Task: estimate the r2SCAN meta-GGA result for Hf48Mg15N16Sn [Fmm2].
Answer: E_f -0.76 eV atom⁻¹

Task: estimate the HSE06 hybrid DFT result for Ca2O8Pb3 [C2/m].
Answer: theoretical minimum direct band gap 2.64 eV

Task: estimate the r2SCAN meta-GGA result for the (110) surface of Ba2ZnTeO6 [Fm-3m].
Answer: surface energy σ 1.07 J/m2

Task: estimate the r²SCAN+rVV10 result for cryolite-type trisodium hexafluorochromate.
Answer: volumetric mass density 3.28 g/cm3, energy relative to competing phases -41 meV/atom and cohesion energy 4.37 eV atom⁻¹